r2SCAN+rVV10 gives K3CuS2 (R-3c) a mean surface energy of the equilibrium morphology of 0.37 J m-2, a largest {hkl} Wulff area fraction of 54 %, a flatness of the equilibrium crystal shape of 1, an elongation of the crystal's equilibrium form of 1.39, an equilibrium morphology sphericity of 0.92 and a 5 nm particle formation energy of -0.991 eV/atom.